First-principles data

With r2SCAN shifted to the HSE06 gap, we obtain for orthorhombic Bi3 F5 O2 (Pnma) a direct optical absorption onset E_onset at 1 μm⁻¹ of 5.08 eV, a calculated absorption onset relative to the band gap of 0.45 eV, a direct optical absorption onset E_onset at 10 μm⁻¹ of 5.63 eV, an absorption coefficient at 589 nm from direct transitions of 0.00 per μm and an ideal solar cell efficiency for a 0.5 μm thick absorber with direct absorption only of 0.0 %.